{"formula": "Fe4AlGe", "sg": "Pmc21", "xc": "r2SCAN meta-GGA", "per-atom electron population of the occupied Ge(4p) states": 3.2, "E_F-referenced center of mass of the occupied Ge 4p partial DOS [eV]": -4.61}